Simulation summary

- α-cristobalite SiO2(101) surface with 4.9 single silanol groups per nm², band of the O-H stretch of hydrogen-bonded OH bonded to Si (one mode per cell) at the reacting site after the step Zr-O-H* + Hf(NMe2)4 → Zr-O-Hf(NMe2)3* + HNMe2 (earlier: ZrCl4 binds at O-H and loses Cl as HCl, then H2O replaces the grafted group's Cl with OH, releasing HCl (three times)), 1.6 nm² cell: rev-vdW-DF2 (remark: the product may have lower forms) mean length of the stretching bonds 1.076 Å
- β-Si3N4(0001) functionalized with NH2 at 6.0/nm² and NH at 6.0/nm², band of the symmetric N-H stretch of weakly hydrogen-bonded NH2 bonded to Hf and Si (the higher in wavenumber of 2 such; one mode per cell) at the reacting site after the step N-HfCl2(NH2)* + NH3 → N-HfCl(NH2)2* + HCl (earlier: HfCl4 binds at N-H and loses Cl as HCl, then NH3 replaces the grafted group's Cl with NH2, releasing HCl), 1.5 nm² cell: r2SCAN+rVV10 (remark: the product may have lower forms) mean length of the stretching bonds 1.011 Å, Cartesian force constant between the bond's two atoms (along the bond) 41.8 eV/Å², hydrogen-bond length from H to N 2.42 Å
- amorphous InGaZnO4 with a surface OH density of 6.9 nm⁻², band of the O-H stretch of hydrogen-bonded OH bonded to two Zn (one mode per cell) at the reacting site before the step O-H* + O-AlCl2* → (O)2AlCl* + HCl (earlier: AlCl3 monomer binds at O-H and loses Cl as HCl), 1.2 nm² cell: r2SCAN+rVV10 (remark: one small patch, and a learned potential made the glass; other bonds also changed, which the equation doesn't show) mean length of the stretching bonds 0.971 Å, Cartesian force constant between the bond's two atoms (along the bond) 45.7 eV/Å², hydrogen-bond length from H to O 2.17 Å